When Bi$_{2}$SnSe$_{4}$ in R$\bar{3}$m (ion: Sn, by: vacancy, directions: 1) is calculated with a search for hops corrected in HSE06 (with a learned potential, which alone relaxed some or all structures), the Sn vacancy migration barrier along the lowest-energy path (HSE06) is 1.63 eV.